- Ni9PtMn2 in P-3m1: PBEsol+SOC calculated energy gap 0.00 eV
- PbCdAg2Te4 in I-42m: r2SCAN ρ 6.234 g/cm^3, average nearest-neighbor distance ⟨d_NN⟩ 2.801 Å, lattice parameter along the a axis 6.540 Å, c 13.03 Å, avg. NN distance at the Cd site (4 neighbors) 2.855 Å
- AsF3 in Ama2: rVV10 calculated minimum direct energy gap 5.337 eV
- Pd3Nb2 in Immm: HSE06 volume 15.7 Å3/atom
- Bi2PbZn in I-42d: PBEsol formation energy 0.19 eV per atom
- AlGa3N4 in Amm2: PBEsol calculated energy gap 2.21 eV; vs experiment: Al0.25Ga0.75N (alloy): optical gap 4.2 eV (film, nanostructure, 10 K, approximate absorption edge, waveguide layer in GaN quantum dot heterostructure, photoluminescence excitation)
- SnNa2K2O4 in C2/m, on the lattice of K2Na2PbO4: PBEsol (remark: without LO-TO splitting) ω_max(Γ) 480 1/cm
- AuAg2Na3C6 in C2/m: GW (G₀W₀@PBE) calculated energy gap 2.45 eV
- wurtz-stannite ZnAg2SiS4, +2% biaxial strain in the (001) plane: PBEsol volume 20.6 Å3/atom
- La7In in Fm-3m, +3% uniaxial strain along [110]: PET-MAD-S 1.6 (machine-learned potential) (remark: doubtful: this method may have relaxed the cell to another structure than the given one) volume 33.9 Å3/atom
- Li2KSeCl in I4mm: LDA calculated energy gap 2.61 eV
- Zr2N2O in I4/mmm: v2-sregTM (remark: doubtful) electron effective mass m* 0.36 m_e
- KCsSeS in P3m1: PET-MAD-S 1.6 (machine-learned potential) bulk elastic modulus 16 GPa
- Ca2LiPSe in P4/mmm: PBEsol bulk elastic modulus 40 GPa
- GeSi3 in R-3, +1% biaxial strain in the (0001) plane: r2SCAN (remark: doubtful: the average over energy may be far from the value at the Fermi level itself, and can even change the other way) DOS within ~0.2 eV of E_F 0.067 states/eV per atom
- ZrCu2As2 in P-3m1: LDA (remark: without LO-TO splitting) ω_max(Γ) 254 1/cm